Crystal, Case, Method, Remark, Result
bulk GaAs (F-43m) in which 1.56% of the gallium sites are occupied by tin (impurity density 3.4×10²⁰ cm⁻³), "periodic array of neutral dopants, at the undoped r2SCAN lattice, no spin-orbit coupling", LAK on r2SCAN geometries, the same calculation in HSE06 missed its lab check; the Fermi level is uncertain; the sampled k-points may miss some valleys, Fermi energy EF above the valence-band maximum (VBM) 1.874 eV; upward shift of the absorption onset energy 0.503 eV
clean Ru(0001) surface, "reaction RuO4 → RuO3* + O* at a full inhibitor layer of methanethiol (bound by MeSH → CH3S* + ½ H2; 6.3 per nm²), less one molecule per cell,, 1.57 nm² cell, gas at 10 Pa", transition-state theory on r2SCAN+rVV10, "not checked against measurements; from a constrained structure, not a true saddle; the inhibitors move aside, over an unknown barrier; with estimated vibrations", "log₁₀ of the net reaction rate per surface site (s⁻¹) at 150 °C, side reactions ignored 4.3; log₁₀ of the net reaction rate per surface site (s⁻¹) at 250 °C, side reactions ignored 4.3; log₁₀ of the net reaction rate per surface site (s⁻¹) at 350 °C, side reactions ignored 4.2"
gas-phase reaction Ti(NiPr2)(OMe)3 → TiH(OMe)3 + iPrN=CMe2, -, ωB97M-V//PBE0-D3(BJ), not checked against measurements, "heat of reaction at 298 K (ΔH, negative if exothermic) 156.4 kJ/mol; Gibbs energy change on reaction at 298 K and 1 bar 100 kJ/mol; Gibbs energy change on reaction at 500 K and 1 bar 59 kJ/mol; Gibbs energy change on reaction at 700 K and 1 bar 19 kJ/mol"
gaseous FeH, name: iron monohydride, ωB97M-V//ωB97X-D3(BJ), -, ground-state spin multiplicity (2S + 1) 4
gas-phase reaction BCl2(NiPr2) → BHCl2 + iPrN=CMe2, -, transition-state theory on PBE0-D3(BJ), not checked against measurements; the saddle lies below the separated products, log10 of the high-pressure-limit unimolecular rate constant k∞ in s⁻¹ at 200 °C -8.8; log10 of the high-pressure-limit unimolecular rate constant k∞ in s⁻¹ at 300 °C -4.9; log10 of the high-pressure-limit unimolecular rate constant k∞ in s⁻¹ at 400 °C -2.1
"AlN(0001), with three F for every four top Al atoms", "reaction Al* + F* + Hhfac(g) → Al(hfac)* + HF(g) at a top Al atom (originally bonded to 3 N and 3 F), 1.33 nm² cell", RPBE//r2SCAN+rVV10, not checked against measurements; the polar slab has an unscreened field, reaction energy ΔE for taking up the ligand -0.47 eV
an extra Sr atom in amorphous Si3N4, mean over cells' lowest sites, PBEsol on r2SCAN geometries, "not checked against measurements; a learned potential made the glass; the guest binds to a flaw of the glass in some cells; a charge between them is left out, as it didn't stay on the guest", ε(0/+2) − Ev 1.22 eV
cubic In2O3, "substitutional germanium impurity at the indium site neighboring the fluorine interstitial, charge 0, on the In site with 6 O at 2.18 Å, atom: F with 4 In at 2.17 to 2.68 Å and 6 O at 2.43 to 2.71 Å, part of the defect", HSE06 ΔSCF on r2SCAN geometries, "such values missed their lab check, which had only other elements", F 1s BE shift referenced to the fluorine-on-oxygen defect with charge +1 -1.76 eV